{"formula": "TiSi2", "sg": "Fddd", "case": "N trapped at a vacancy of Ti", "xc": "r2SCAN+rVV10 on rescaled r2SCAN geometries", "remark": "not checked against measurements", "log₁₀ cv for 50% N trapping at 100 °C (cv in vacancies per host atom)": -10.3, "log₁₀ cv for 50% N trapping at 400 °C (cv in vacancies per host atom)": -6.0, "log₁₀ cv for 50% N trapping at 800 °C (cv in vacancies per host atom)": -4.0}
{"formula": "NiAl", "sg": "Pm-3m", "case": "N trapped at a vacancy of Ni", "xc": "PBEsol on rescaled r2SCAN geometries", "remark": "not checked against measurements", "log₁₀ cv for 50% N trapping at 100 °C (cv in vacancies per host atom)": -13.4, "log₁₀ cv for 50% N trapping at 400 °C (cv in vacancies per host atom)": -7.7, "log₁₀ cv for 50% N trapping at 800 °C (cv in vacancies per host atom)": -5.0}
{"formula": "tetragonal titanium monoaluminide (TiAl)", "sg": "P4/mmm", "case": "one N atom captured by the Ti monovacancy", "xc": "r2SCAN+rVV10 on rescaled r2SCAN geometries", "remark": "not checked against measurements; run without spin, though r2SCAN would give the crystal moments; a site further from the vacancy may bind it more", "log₁₀ cv for 50% N trapping at 100 °C (cv in vacancies per host atom)": -1.4, "log₁₀ cv for 50% N trapping at 400 °C (cv in vacancies per host atom)": -1.2, "log₁₀ cv for 50% N trapping at 800 °C (cv in vacancies per host atom)": -1.1}